Computed values

gaseous MoH2Cl, name: chlorodihydridomolybdenum by ωB97X-D3(BJ) -> zero-point energy correction 0.346 eV
O-deficient, Ca-doped monoclinic ZrO<sub>2</sub> (P21/c), 3.12% of cation sites holding Ca and 1.56% of O sites empty for charge neutrality, coherent with the (111) plane of the polar phase at +3% biaxial strain, in its own most stable orientation, one SQS supercell (Zr<sub>31</sub>CaO<sub>63</sub>) by DFT-PBEsol (remark: not checked against measurements) -> pseudocubic lattice parameter, shortest axis 4.993 Å, middle pseudocubic lattice parameter 5.159 Å, largest pseudocubic lattice parameter 5.360 Å
am-Ga<sub>2</sub>O<sub>3</sub>, Ga atom (bonded to 6 O at 1.91 to 2.30 Å), quenched structure 3, no defects by r²SCAN with semicore states (remark: such values missed their lab check; a learned potential made the glass) -> ⁷¹Ga QCC (C_Q) 22.1 MHz
beta-CSi, Se<sub>C</sub>, defect charge +2, conc. 1E20 cm-3, temp. 300 K, relaxation-time approx., w/o free-carrier scattering by PBEsol (partly with r²SCAN force constants) + T-matrix and Boltzmann transport (remark: the same calculation in r2SCAN missed its lab check on dopants that give free carriers; the defect's scattering is probably a little low; may not be converged in the phonon mesh) -> phonon frequency f_50 at 50% of the accumulated κ<sub>ph</sub> 2.2 THz, phonon MFP Λ at κ<sub>cum</sub>/κ<sub>L</sub> = 50% 1400 nm
α-cristobalite SiO<sub>2</sub>(101) surface with 4.9 single silanol groups per nm², O atom (bonded to C and Sn; accepting an H bond from O; one of 4 alike) of intact adsorbed Sn(OMe)4, at a coverage of 0.61/nm² by PBEsol ΔSCF on r²SCAN+rVV10 geometries (remark: its lab check passed, but had no case like this) -> O 1s core-level binding energy (CLBE, from the surface's pre-adsorption vacuum level, aligned to one measured peak) 537.03 eV, ΔE<sub>B</sub>(O 1s) relative to the substrate line -0.91 eV
reaction AlH2(acac)* → AlH(acac)* + H* on Ru(0001), acac: acetylacetonate by r²SCAN+rVV10//rev-vdW-DF2 (remark: this method puts whole depositions too far uphill) -> reaction energy with each species adsorbed separately 0.02 eV
chlorinated monoclinic HfO<sub>2</sub> (-111) slab, with terminal Cl at 2.3 per nm² and bridging Cl at 6.9 per nm², etch step *HfCl2 + *O + HF(g) + H2O(g) → *HfCl2-F + *O-H + H2O(g) (HF splitting its H-F bond over HfCl2 and O, with H2O as the proton's relay), at a site where one Hf atom starts bonded to O at 1.98, O at 2.03, O at 2.06, O at 2.17, O at 2.31, Cl at 2.42, Cl at 2.73 Å, 1.31 nm² cell by r²SCAN+rVV10 (remark: not checked against measurements; a barrierless path may exist; a better way to the gas may need less; a higher saddle may lie on the way; includes the strain of a crowded layer) -> max_(i<j) (E<sub>j</sub> − E<sub>i</sub>) along the reaction path, including desorption 1.81 eV
H<sub>2</sub>O<sub>2</sub> on unpassivated amorphous InGaZnO<sub>4</sub>, undissociated, 0.86 molecules/nm² by r²SCAN+rVV10 (remark: not checked against measurements; one small patch, and a learned potential made the glass; at best metastable, as a reacted form is lower in r2SCAN+rVV10) -> electronic adsorption energy ΔE<sub>ads</sub>, exothermic negative -1.45 eV
Cl-for-N substitution in a suspended h-BN monolayer by DFT-HSE06 (remark: a further charge may be stable; a charge is only barely stable) -> thermodynamically stable charge state with the Fermi level at mid-gap 0.00 e, most positive thermodynamically stable charge 1 e, lowest thermodynamically stable charge state -1 e
Al2Ca (space group Fd-3m), Al on Ca's site paired with one Ca vacancy by DFT-PBEsol (remark: the same calculation in r2SCAN missed its lab check on diffusion in compounds) -> migration energy 0.99 eV, E<sub>a</sub> of diffusion including the defect formation energy, stoichiometric compound at 300 °C 3.99 eV
isolated slab with 6 metal-atom layers built from bulk P42/nmc ZrO<sub>2</sub> in the (001) orientation, indexed in a 3.6 × 3.6 × 5.2 Å basis, double-sided NH<sub>3</sub> adsorption, 2 per side per 26 Å² cell by LDA on r²SCAN+rVV10 geometries (remark: not checked against measurements; it may have no barrier to the lower form; only metastable) -> surface energy (mean of both faces, relative to the crystal and free NH3 at 0 K) 0.20 J/m², E − E<sub>ref</sub> (ref.: bulk monoclinic P21/c with isolated NH<sub>3</sub> at 0 K) 108.2 meV per cation, ΔE<sub>ads</sub> per NH<sub>3</sub> vs. the bare slab (exothermic if negative) -1.182 eV
Ir (space group Fm-3m, no. 225), coherent twin boundary on (111), ε<sub>xx</sub> = ε<sub>yy</sub> = −2%, with x and y in the plane by DFT-r2SCAN (remark: rough) -> normal displacement across the fault (positive for expansion) 0.01 Å